Simulation summary

| Formula | System | Method | Remark | Log10 of the forward rate constant in s⁻¹ (200 °C) | Log10 of the forward rate constant in s⁻¹ (300 °C) | Log10 of the forward rate constant in s⁻¹ (400 °C) |
|---|---|---|---|---|---|---|
| reaction Ir(acac)3* → Ir(acac)2* + acac* on Ir(211) precovered with 1.1 acac per nm² | 1.82 nm² cell, acac: acetylacetonate | harmonic transition-state theory on RPBE//rev-vdW-DF2 | DFT didn't follow the whole path; may be too fast, as any rise to the separated fragments isn't counted; the reactant is unbound in this method, so this means little | -0.2 | 2.1 | 3.8 |